## reduced-density amorphous InGaZnO4 (ρ = 5.53 g cm⁻³), In atom (bonded to 5 O and 1 H; to 5 O without the defect; 2.34 Å from the defect) at interstitial H (charge -1; as H on metal; nearest metals In at 1.9 Å, In at 2.3 Å, Ga at 3.2 Å, In at 3.2 Å and In at 3.3 Å)
LAK on r2SCAN geometries results
remark: such values missed their lab check, which had only other elements; a learned potential made the glass; usually not the lowest form at this charge
¹¹⁵In NQCC (C_Q): -345 MHz